Calculated properties

Compound	Space group	Case	Method	Remark	Electron affinity [eV]	measured
chalcopyrite zinc germanium phosphide(110) surface	I4̄2d, #122	9.7 Å film	r²SCAN+D3(BJ)	-	4.6	ZnGeP2 (I-42d): electron affinity 3.58 eV
HZO(110) surface	I4₁/a, #88	5.4 Å film	PBEsol	-	2.4	-
hafnium oxysulfide(001) surface	P2₁3, #198	5.6 Å film	PBEsol	-	3.2	-
orthorhombic perovskite scandium aluminate(001) surface	-	9.9 Å film	r²SCAN	-	2.6	-
indium aluminum gallium selenide In₂AlGaSe₄	-	freestanding sheet	r²SCAN	-	3.7	-
zinc-blende GaAs	F-43m	(110) surface, 8.0 Å film	r²SCAN	-	3.9	electron affinity 4.07 eV (single crystal, (110) face, photoelectric threshold minus gap)
yttrium scandium nitride YSc₂N₃	Cmcm, #63	(001) surface plane, 11.7 Å film	PBE	-	3.1	-
AlBN₂(112̄0) surface	R3m, #160	5.7 Å film	PW91	-	2.6	-
magnesium cadmium telluride MgCdTe₂	R3m, #160	(112̄0) surface plane, 13.9 Å film	PBE0@PBE	-	3.4	-
rubidium hexafluorostannate(101̄0) surface	P3̄m1, #164	10.7 Å film	LDA	-	2.5	-
indium aluminum antimonide In₂AlSb₃	P3m1, #156	(112̄0) surface plane, 4.5 Å film	LDA	-	3.8	-
hafnium platinum sulfide HfPtS₄	-	freestanding sheet	HSE06	-	4.5	-
Ruddlesden-Popper barium orthostannate(001) surface	-	6.6 Å film	PW91	-	1.3	-
InGaSe2	Cm	sheet, 1 layer	HSE06@PBE	doubtful	3.3	-
BaCd₂SbBi(112̄0) surface	P3m1, #156	7.4 Å film	revPBE	-	2.9	-
hexagonal indium nitride(112̄0) surface	-	8.8 Å film	PBEsol	-	5.0	InN (P63mc): electron affinity 5.8 eV
chalcopyrite MgSiP2	I-42d	(110) surface, 4.1 Å film	LDA	-	4.7	-
titanium orthosilicate(010) surface	Cmmm, #65	12.5 Å film	LDA	-	6.9	-
α-quartz silica(0001) surface	P3₂21, #154	16.3 Å film	r²SCAN	-	4.2	SiO2 (phase not stated): electron affinity 0.9 eV
R-niobium pentoxide(110) surface	C2/m, #12	7.3 Å film	LAK	-	3.9	Nb2O5 (phase not stated): electron affinity 4.33 eV
SiGe(010) surface	Cm, #8	3.9 Å film, hydrogen-capped	PBEsol	-	3.0	-
indium aluminum nitride InAlN₂	Pmc2₁, #26	(010) surface plane, 11.5 Å film	HSE06@PBE	-	3.9	-
As₂Si₃O₉	P6₃/m, #176	freestanding sheet, 2 layers	LDA	-	1.6	-
diamond cubic Si	Fd-3m	(001) surface, 9.6 Å film, hydrogen-capped	HSE06	-	3.5	-